Computed values

Calculations on Li4OCl2 (I4/mmm) with DFT (LDA) yield an average volume per atom of 12.3 Å3/atom.

Calculations on K2HfF4BrCl (#8) with PET-MAD-S 1.6 (machine-learned potential) yield an average volume per atom of 21.4 Å3/atom.

With TM, we obtain for Be3ZnSeTe3 (#160) an average volume per atom of 22.1 Å3/atom.

With PET-OMAD-S (machine-learned potential), we obtain for NaPS3 (#71) an average volume per atom of 23.4 Å3/atom.

With hybrid DFT (HSE06), we obtain for Cs2KOCl (#123) an average volume per atom of 35.0 Å3/atom.

With DFT (PBEsol), we obtain for GeSi5 (I-4m2) (-2% uniaxial strain along [110]) an average volume per atom of 20.3 Å3/atom.

Calculations on V4InSnC2 (P-6m2) with hybrid DFT (HSE06) yield an average volume per atom of 13.0 Å3/atom.

With r2SCAN+D3(BJ), we obtain for ZrSe (P4/nmm) an average volume per atom of 20.2 Å3/atom.

Calculations on TaPtAl (#216) with HSE12 yield an average volume per atom of 18.0 Å3/atom.

With DFT (r2SCAN), we obtain for NaCaScF6 (#143) an average volume per atom of 11.2 Å3/atom.

Calculations on WPdNi4 (#216) with optB88-vdW yield an average volume per atom of 12.1 Å3/atom.

Calculations on Zr2N2Te (P63/mmc) with r2SCAN+rVV10 yield an average volume per atom of 16.6 Å3/atom.

Calculations on K2ZnGeCl6 (#146) (biaxially strained by +1.5% in the (10-10) plane) with hybrid DFT (HSE06) yield an average volume per atom of 34.6 Å3/atom.

With GFN1-xTB (tight binding), we obtain for GaAlAs2 (P3m1) an average volume per atom of 22.8 Å3/atom.

Calculations on CsN3 (#166) with DFT (r2SCAN) yield an average volume per atom of 27.8 Å3/atom.

With hybrid DFT (HSE06), we obtain for MgLa2TlN (#123) an average volume per atom of 23.9 Å3/atom.

Calculations on AgAl2S3I (Cm) with DFT (PBEsol) yield an average volume per atom of 23.7 Å3/atom.

Calculations on In3AuO6 (P-1) with MACE-MPA-0 (machine-learned potential) yield an average volume per atom of 12.9 Å3/atom.

Calculations on ZrHf2CuN (P4/mmm) with PET-OMAD-S (machine-learned potential) yield an average volume per atom of 16.3 Å3/atom.

Calculations on PdNiCuAl (#119) with HSE12 yield an average volume per atom of 12.5 Å3/atom.

With hybrid DFT (HSE06), we obtain for NaCaBN2 (#119) an average volume per atom of 17.8 Å3/atom.

With HISS, we obtain for SnPb3S3Se (#160) an average volume per atom of 26.5 Å3/atom.

Calculations on CaMg2SbAs (#156) with PET-OMAD-S (machine-learned potential) yield an average volume per atom of 25.3 Å3/atom.

With r2SCAN+SOC, we obtain for Cd2ZrN2 (#164) an average volume per atom of 14.8 Å3/atom.